r2SCAN meta-GGA predicts that orthorhombic HgZn5Se6 in No. 21 has a lowest optical-branch frequency at the BZ center (negative for an imaginary mode) of 37.53 cm^-1.

HSE06 hybrid DFT predicts that Nb2GaC MAX phase in No. 194 has a lowest optical-branch frequency at the BZ center (negative for an imaginary mode) of 83.98 cm^-1.

DFT (PBEsol) predicts that orthorhombic ordered AlP0.5Sb0.5 in No. 26 has a lowest optical-branch frequency at the BZ center (negative for an imaginary mode) of 50.26 cm^-1, a lattice thermal conductivity at 300 K, averaged over x, y and z of 24.16 W m-1 K-1 and a lattice thermal conductivity (κxx + κyy + κzz)/3 at 300 K with one isotope per element of 24.46 W m-1 K-1.

r2SCAN meta-GGA gives monoclinic CaGaH5 in No. 4 (+3% biaxial strain in the (001) plane, other dimensions held) a lowest optical-branch frequency at the BZ center (negative for an imaginary mode) of 29.48 cm^-1.